Calculated properties

MACE-MPA-0 (machine-learned potential) gives Ga2SiSe [No. 8] a relative energy vs. I-42d ordering of 18.35 meV/atom.